| crystal | space group | system | functional | remark | result |
|---|---|---|---|---|---|
| Sc2PC | No. 166 | cell parameters taken from Sc2PO | HSE06 | - | near-Fermi-level density of states (DOS, window half-width ≈ 0.2 eV) 0.430 states/eV per atom; avg. Fermi velocity vF 5.879 10⁵ m/s |
| Zr3AlC2N2 | No. 156 | - | HSE06 | - | near-Fermi-level density of states (DOS, window half-width ≈ 0.2 eV) 0.196 states/eV per atom |
| Ti3PtB4 | Pmmm | on the lattice of V3PtB4 | HSE06 | - | near-Fermi-level density of states (DOS, window half-width ≈ 0.2 eV) 0.239 states/eV per atom |
| intermetallic HfZrSn | No. 129 | - | r2SCAN+SOC | - | near-Fermi-level density of states (DOS, window half-width ≈ 0.2 eV) 0.700 states/eV per atom |
| SrCaLa4In2N2 | No. 139 | uniaxially strained by +1.2% along [110] | r2SCAN+SOC | - | near-Fermi-level density of states (DOS, window half-width ≈ 0.2 eV) 0.396 states/eV per atom; energy difference ΔE with respect to the unstrained lattice 1.186 meV/atom; axial stress under uniaxial loading (tensile positive) 1.188 GPa |
| CrCu5 | P4/mmm | - | LDA | not the ground state; doubtful | near-Fermi-level density of states (DOS, window half-width ≈ 0.2 eV) 0.502 states/eV per atom |
| Ba2Y2LiAg3 | I4mm | - | GGA-PBEsol | - | near-Fermi-level density of states (DOS, window half-width ≈ 0.2 eV) 0.886 states/eV per atom |
| Zr3Mg2 | R-3m | on the lattice of Ti3Mg2 | HSE06 | - | near-Fermi-level density of states (DOS, window half-width ≈ 0.2 eV) 0.835 states/eV per atom |
| MgTaRh2 | P4/mmm | on the lattice of MgWRh2 | r²SCAN | - | near-Fermi-level density of states (DOS, window half-width ≈ 0.2 eV) 0.722 states/eV per atom; avg. Fermi velocity vF 5.380 10⁵ m/s; polarization-averaged intraband plasma energy 7.028 eV; ħω_p,ab 6.700 eV; c-axis unscreened plasma energy 7.643 eV; direction-averaged ρλ 6.456 10⁻¹⁶ Ω m² |
| TiMoSSe3 | No. 156 | - | HSE06+D3(BJ) | - | near-Fermi-level density of states (DOS, window half-width ≈ 0.2 eV) 0.146 states/eV per atom; Voigt–Reuss–Hill shear modulus 37.46 GPa; E_Hill 93.00 GPa; c11 186.2 GPa; c12 52.39 GPa; c13 14.46 GPa |
| AgGa2Al5 | Fmmm | - | HSE03 | - | near-Fermi-level density of states (DOS, window half-width ≈ 0.2 eV) 0.307 states/eV per atom |
| Zr2HfC2N | No. 164 | cell parameters taken from Zr2NbC2N | vdW-DF-cx | - | near-Fermi-level density of states (DOS, window half-width ≈ 0.2 eV) 0.172 states/eV per atom |